DFT results

formula & space group & system & method & remark & result \\
\hline
Ga4SnSb2Te & Fmm2 & +0.8% biaxial strain in the (001) plane & hybrid DFT (HSE06) & - & calculated band gap 0.27 eV \\
Ba3MnO4 & R-3c & - & rigid-ion Morse (force field) & doubtful: it relaxed to a cell whose proportions differ from the given one's by over 8% & shear modulus (Hill average) 28.89 GPa; Young's modulus (Hill average) 74.13 GPa; elastic constant C11 104.9 GPa; elastic constant C12 40.11 GPa; elastic constant C13 30.92 GPa; elastic constant C33 99.74 GPa \\
Li₂PbF₆ & #146 & - & PET-MAD-S 1.6 (machine-learned potential) & - & shear modulus (Hill average) 20.03 GPa; Young's modulus (Hill average) 49.77 GPa; elastic constant C11 68.24 GPa; elastic constant C12 22.49 GPa; elastic constant C13 16.27 GPa; elastic constant C33 48.79 GPa \\
ZrAg₃ & #221 & - & DFT (r2SCAN) & - & formation energy 0.22 eV per atom \\